First-principles data

pyrite-type nickel diselenide | PBEsol | theoretical band gap: 0.0 eV
monoclinic molybdenum(III) sulfide in No. 11 | HSE06+D3 | theoretical band gap: 0.2 eV